* ZnAl2GeN4 (I-4): r2SCAN meta-GGA computed energy band gap 3.23 eV
* NiPt3 (P-3m1): r2SCAN meta-GGA shear modulus of elasticity 83 GPa, E 222 GPa